DFT results

HSE gives thallium(I) orthoborate [P6_3/m] a theoretical electronic band gap of 2.1 eV.

GGA-PBEsol predicts that CsRuAs [P4/nmm] has a theoretical electronic band gap of 0.0 eV.

HSEsol predicts that Ca4AsBr5 [C2/m] has a theoretical electronic band gap of 2.6 eV.

HSE predicts that CaSb2O4 [P4/mmm] has a theoretical electronic band gap of 2.2 eV.

r2SCANh predicts that potassium lanthanum fluoride [P4/mmm] has a theoretical electronic band gap of 8.6 eV.

HSE gives SrCaCoH5 [Imm2] a theoretical electronic band gap of 1.1 eV.

PBE0 predicts that cubic cesium lead trifluoride [Pm-3m] has a theoretical electronic band gap of 4.6 eV.

HSE gives Bi2AlI5 (bismuth aluminum iodide) [P2_1/m] a theoretical electronic band gap of 1.8 eV.

r2SCAN+rVV10 predicts that CuTl4O2I2 [Ibam] has a theoretical electronic band gap of 1.1 eV.

HSE predicts that LiCaN [Pnma] has a theoretical electronic band gap of 2.4 eV.

HSE gives Ra2ScNbO6 (radium scandium niobium oxide) [R-3m] a theoretical electronic band gap of 4.1 eV.

HSE predicts that CaSc2ThO6 (calcium scandium thorium oxide) [Pmn2_1] has a theoretical electronic band gap of 5.9 eV.

PBE0 gives Na3RhH4 (sodium rhodium hydride) [I4/mmm] a theoretical electronic band gap of 2.1 eV.

r²SCAN gives KFeCr4Se8 (potassium iron chromium selenide) [F-43m] a theoretical electronic band gap of 0.6 eV.

HSEsol gives defect chalcopyrite mercury gallium telluride a theoretical electronic band gap of 1.5 eV.

r²SCAN predicts that intermetallic GdRhBi [Pnma] has a theoretical electronic band gap of 0.0 eV.

HSE predicts that orthorhombic samarium orthoaluminate (remark: 4f levels left out) has a theoretical electronic band gap of 6.4 eV.

GGA-PBE gives SrP2N4 [P6_322] a theoretical electronic band gap of 3.0 eV.

r2SCAN+D4 predicts that SbBr2F [Pnma] has a theoretical electronic band gap of 3.6 eV.

r²SCAN predicts that CaZr2H7 (calcium zirconium hydride) [I4_1md] has a theoretical electronic band gap of 0.0 eV.

HSE predicts that caesium tetrafluoroborate [P4_2/nmc] has a theoretical electronic band gap of 10.0 eV.

HSE gives K2PtTe (potassium platinum telluride) [Cmcm] a theoretical electronic band gap of 0.6 eV.

r²SCAN gives intermetallic PdTl2Pb [Cmce] a theoretical electronic band gap of 0.0 eV.

r2SCAN+U+rVV10 gives Cs3Mn2F9 (cesium manganese fluoride) [Cm] a theoretical electronic band gap of 1.7 eV.

r2SCAN+rVV10 gives HgSe [P42/n] a theoretical electronic band gap of 1.4 eV. Measurements on HgSe (F-43m) find a band gap of 0.0 eV (zero-gap material).

r2SCANh gives HgZr2O4F2 [C2/m] a theoretical electronic band gap of 4.9 eV.

HSE gives barium sulfate [Imma] a theoretical electronic band gap of 7.2 eV.

HSE gives Cd2Sr2P2Te [R-3m] a theoretical electronic band gap of 1.6 eV.

HSE gives TlScF4 (thallium scandium fluoride) [C2/c] a theoretical electronic band gap of 5.4 eV.

GGA-PBE predicts that BiAsO3 [P21/m] has a theoretical electronic band gap of 2.0 eV.

GGA-PBE gives Na2NiTe [Cmcm] a theoretical electronic band gap of 0.0 eV.

r²SCAN gives CaLuAlO4 [C2/m] a theoretical electronic band gap of 4.3 eV.